Simulation summary

CdRbGeAs<sub>2</sub> in #2
functional: DFT (LDA)
remark: doubtful: it includes the strain energy of another functional's geometry
formation enthalpy: -0.29 eV/atom

NiCoAs in #62
functional: DFT (LDA)
remark: doubtful: it includes the strain energy of another functional's geometry
formation enthalpy: -0.23 eV/atom

Ga<sub>2</sub>CoZr in #63
functional: hybrid DFT (HSE06)
remark: doubtful: it includes the strain energy of another functional's geometry
formation enthalpy: -0.44 eV/atom

Al<sub>7</sub>Ni<sub>2</sub>Ru<sub>5</sub> in #123
functional: BEEF-vdW
formation enthalpy: -0.69 eV/atom

Hf<sub>4</sub>Ca<sub>3</sub>SrSb<sub>8</sub> in #166
functional: PET-OMat-S (machine-learned potential)
formation enthalpy: -0.71 eV/atom

MnTe<sub>2</sub>S<sub>6</sub> in #12
functional: r2SCAN+rVV10
formation enthalpy: -0.27 eV/atom

GaAgOS in #14
functional: DFT (r2SCAN)
formation enthalpy: -1.02 eV/atom

BiSnAu<sub>2</sub>In in #12
functional: hybrid DFT (HSE06)
remark: doubtful: it includes the strain energy of another functional's geometry
formation enthalpy: -0.08 eV/atom

magnesium metasilicate post-perovskite in #63
functional: hybrid DFT (HSE06)
formation enthalpy: -2.68 eV/atom
measured: MgSiO3 (enstatite, Pbca): formation enthalpy -1547.8 kJ/mol (298 K)

NaK<sub>3</sub>Cs<sub>2</sub>I<sub>6</sub> in #8
functional: DFT-PBEsol
formation enthalpy: -1.60 eV/atom

AgSi2As3 in Cc
functional: PET-MAD-S 1.6 (machine-learned potential)
formation enthalpy: -0.02 eV/atom

C40 NbSi2 in P6222
functional: MACE-MPA-0 (machine-learned potential)
formation enthalpy: -0.57 eV/atom
measured: formation enthalpy -138 kJ/mol (298 K)